Calculated properties

formula  space group  system  theory  shortest Pb–S bond length, q = 0 [Å]  magnitude of the Pb displacement from its lattice site for defect charge 0 [Å]  shortest Pb–S bond length, q = -2 [Å]  magnitude of the Pb displacement from its lattice site for defect charge -2 [Å]
2H-WS2  P63/mmc  Pb on W's site  DD-RSH-CAM  2.57  0.07  2.56  0.12